TiN(100) (clean surface), bis(tert-butylimido)bis(dimethylamido)molybdenum adsorbed on a full inhibitor layer of 3-hexyne (bound by hexyne → C6H9* + ½ H2; 2.8 per nm²), 1.78 nm² surface unit cell by optB88-vdW//r²SCAN+rVV10 (remark: not checked against measurements; its electronic state is in doubt) => molecular adsorption energy (negative if bound) -0.98 eV
amorphous SiO2 with 4.1 OH per nm², dimethylbis(methylcyclopentadienyl)hafnium adsorbed on a full inhibitor layer of acetic acid (bound by AcOH + OH* → C2H3O2* + H2O; 3.4 per nm²), less one molecule per cell,, 1.45 nm² cell by HSE06-D3(BJ)//r²SCAN+rVV10 (remark: not checked against measurements; one patch of a glass that a learned potential made; the slab has a lower form) => molecular adsorption energy (negative if bound) -0.85 eV
non-crystalline Al2O3 with 7.2 surface OH groups per square nanometer, MoCl5 adsorbed on a full inhibitor layer of acetylacetone (enol) (bound by Hacac + OH* → C5H7O2* + H2O; 3.6 per nm²), 1.11 nm² surface unit cell by r²SCAN+rVV10 (remark: not checked against measurements; one patch of a glass that a learned potential made; the adsorbed precursor is ionized, so this holds only at about one per cell; the slab has a lower form) => molecular adsorption energy (negative if bound) -0.91 eV
bare W(110) slab, (cyclopentadienyl)tris(dimethylamido)hafnium adsorbed on a full inhibitor layer of iodoethane (bound by EtI → C2H4* + I* + ½ H2; 2.7 per nm²), less one molecule per cell,, 1.48 nm² surface unit cell by rev-vdW-DF2//r²SCAN+rVV10 (remark: not checked against measurements; the inhibitors move aside, over an unknown barrier; the reference layer relaxed to a lower form) => molecular adsorption energy (negative if bound) -1.10 eV
amorphous HfO2 with 6.7 OH per nm², tricarbonyl(1,3-cyclohexadiene)ruthenium adsorbed, 1.19 nm² cell by ωB97M-V//r²SCAN+rVV10 (remark: not checked against measurements; one patch of a glass that a learned potential made) => molecular adsorption energy (negative if bound) -1.13 eV
bare Ru(0001) slab, methoxo(methyl)bis(methylcyclopentadienyl)hafnium adsorbed on a full inhibitor layer of acetylacetone (enol) (bound by Hacac → C5H7O2* + ½ H2; 2.5 per nm²), less one molecule per cell,, 1.57 nm² surface unit cell by rev-vdW-DF2//r²SCAN+rVV10 (remark: not checked against measurements) => molecular adsorption energy (negative if bound) -0.98 eV
bare Co(0001), bis(ethylcyclopentadienyl)ruthenium adsorbed on a full inhibitor layer of acetylacetone (enol) (bound by Hacac → C5H7O2* + ½ H2; 2.7 per nm²), less one molecule per cell,, 1.47 nm² cell by optB88-vdW//r²SCAN+rVV10 (remark: not checked against measurements) => molecular adsorption energy (negative if bound) -1.15 eV
bare Mo(110) slab, tricarbonyl(trimethylenemethane)ruthenium adsorbed, 1.12 nm² surface unit cell by r²SCAN+rVV10 (remark: the adsorbed molecule has a nearly broken bond) => molecular adsorption energy (negative if bound) -5.73 eV
amorphous Si3N4 film surface with NH2 and NH site densities of 4.3 and 4.3 nm⁻², respectively, Mo(CO)6 adsorbed on a full inhibitor layer of acetylacetone (enol) (bound by Hacac + NH2* → C5H7O2* + NH3; 3.4 per nm²), less one molecule per cell,, 1.16 nm² surface unit cell by r²SCAN+rVV10 (remark: not checked against measurements; one patch of a glass that a learned potential made; the slab has a lower form) => molecular adsorption energy (negative if bound) -0.65 eV
bare Cu(111) slab, HfCl4 adsorbed on a full inhibitor layer of 3-hexyne (bound by hexyne → C6H9* + ½ H2; 2.7 per nm²), 1.48 nm² surface unit cell by r²SCAN+rVV10 (remark: not checked against measurements; the inhibitors move aside, over an unknown barrier) => molecular adsorption energy (negative if bound) -0.96 eV